Calculated properties

DFT (PBEsol) gives La2WN4 [Fddd] a lowest optical phonon frequency at Γ (imaginary shown as negative) of 60.67 1/cm.